Calculated properties

crystal & case & theory & remark & heat of solution ΔH$_{sol}$ at the solubility limit [eV] & volume change [Å³ per solute atom] \\
\hline
θ-Al$_{2}$Cu & bismuth dissolved at low concentration & DFT-r2SCAN & it replaces Al & 1.63 & 15.3 \\